First-principles data

We ran DFT (r2SCAN) on a Ga_Zr-Y_Zr pair in monoclinic ZrO2 (P2_1/c) and found that its pairing energy for Ga_Zr⁻ + Y_Zr⁻ → (Ga_Zr-Y_Zr)²⁻ (isolated defects minus complex) is 0.04 eV.

We ran hybrid DFT (HSE06) on a B_Si-O_i pair in beta-Si3N4 (remark: the host may rearrange around B_Si–O_i(-3); B_Si–O_i can rearrange into a lower defect; the host may rearrange around O_i(-2)) and found that its pairing energy for Fermi level at the conduction band minimum (isolated defects minus complex) is -0.51 eV.

When S on N's site next to interstitial N in wurtzite GaN (P63mc) is calculated with DFT (r2SCAN) (remark: S_N–N_i(+4) has rearranged away from the named sites; S_N–N_i(+4) may not be converged), the pairing energy for S_N⁺ + N_i³⁺ → (S_N-N_i)⁴⁺ (isolated defects minus complex) is -2.36 eV.

When O on As's site next to Se on As's site in zinc-blende GaAs (F-43m) is calculated with hybrid DFT (HSE06) (remark: the host may rearrange around O_As–Se_As(0); the host may rearrange around O_As(-1)), the pairing energy for O_As⁻ + Se_As⁺ → (O_As-Se_As)⁰ (isolated defects minus complex) is 0.86 eV.